Calculated properties

We ran PBEsol on HSE06 geometries on a nearest-neighbor N_B–Al_B pair in h-BN (at the measured lattice, charge +1, spin 1/2, about C1 symmetry, nucleus: N with 3 B at 1.42 to 1.45 Å, 2.89 Å from the atom with the most spin) and found that its ¹⁴N Fermi contact hyperfine constant is 0.50 MHz, its dipolar hyperfine coupling T of ¹⁴N (A∥ = A_iso + 2T) is 1.79 MHz, its ¹⁴N NQCC is -0.31 MHz and its integrated spin magnetization in the atom's Voronoi volume is 0.033 electrons.
When Os_Si in β-Si3N4 (P6_3/m, hexagonal) (charge +1, spin 1/2, about Cs symmetry, nucleus: N with 2 Si at 1.73 to 1.75 Å and 1 Os at 1.88 Å, 1.88 Å from the atom with the most spin, mean of 2 alike) is calculated with r2SCAN on HSE06 geometries (remark: in a test radical the isotropic part was over 25% off the all-electron value), the ¹⁴N Fermi contact hyperfine constant is 8.62 MHz and the dipolar hyperfine coupling T of ¹⁴N (A∥ = A_iso + 2T) is 8.54 MHz.
We ran hybrid DFT (HSE06) on a nearest-neighbor Fe_Ga–As_N pair in wurtzite GaN (charge -1, spin 2, about C1 symmetry, nucleus: N with 4 Ga at 1.95 to 1.98 Å, 2.69 Å from the atom with the most spin) and found that its ¹⁴N Fermi contact hyperfine constant is 4.65 MHz, its dipolar hyperfine coupling T of ¹⁴N (A∥ = A_iso + 2T) is 0.47 MHz, its ¹⁴N NQCC is -0.17 MHz, its η_EFG is 0.79, its integrated spin magnetization in the atom's Voronoi volume is 0.032 electrons and its site-projected net spin of s character (PAW sphere) is 0.006 electrons.
When N on O's site next to N on O's site in HfO2 (Pca21) (charge +1, spin 1/2, on the O site with 3 Hf at a mean 2.10 Å and the O site with 3 Hf at a mean 2.10 Å, about C1 symmetry, nucleus: N with 1 N at 1.37 Å and 4 Hf at 2.17 to 2.90 Å, part of the defect, 1.37 Å from the atom with the most spin) is calculated with PBEsol on HSE06 geometries (remark: the electron may be partly the host's own), the ¹⁴N Fermi contact hyperfine constant is 2.32 MHz, the dipolar hyperfine coupling T of ¹⁴N (A∥ = A_iso + 2T) is 14.0 MHz and the integrated spin magnetization in the atom's Voronoi volume is 0.285 electrons.
We ran hybrid DFT (HSE06) on a nearest-neighbor Y_Al–Ge_Al pair in wurtzite AlN (charge 0, spin 1/2, about C1 symmetry, nucleus: N with 3 Al at 1.87 to 1.91 Å and 1 Ge at 1.96 Å, 1.96 Å from the atom with the most spin) (remark: this charge is never the stable one) and found that its ¹⁴N Fermi contact hyperfine constant is 55.0 MHz, its dipolar hyperfine coupling T of ¹⁴N (A∥ = A_iso + 2T) is 4.52 MHz, its ¹⁴N NQCC is 1.63 MHz, its η_EFG is 0.29, its integrated spin magnetization in the atom's Voronoi volume is 0.108 electrons and its site-projected net spin of s character (PAW sphere) is 0.018 electrons.
We ran r2SCAN on HSE06 geometries on a nearest-neighbor O_i–N_Ge pair in Ge-I (at the measured lattice, charge 0, spin 1/2, about C1 symmetry, nucleus: N with 3 Ge at 1.92 to 1.97 Å, part of the defect, 3.03 Å from the atom with the most spin) (remark: in a test radical the isotropic part was over 25% off the all-electron value) and found that its ¹⁴N Fermi contact hyperfine constant is 42.6 MHz and its dipolar hyperfine coupling T of ¹⁴N (A∥ = A_iso + 2T) is 4.06 MHz.
We ran r2SCAN on HSE06 geometries on N_O in zircon-type ZrSiO4 (charge +3, spin 1, about C1 symmetry, nucleus: N with 1 O at 1.29 Å and 2 Zr at 2.54 to 2.89 Å, part of the defect and with the most spin) (remark: this charge is never the stable one; a lower, rearranged state exists; in a test radical the isotropic part was over 25% off the all-electron value) and found that its ¹⁴N Fermi contact hyperfine constant is 51.5 MHz and its dipolar hyperfine coupling T of ¹⁴N (A∥ = A_iso + 2T) is -21.9 MHz.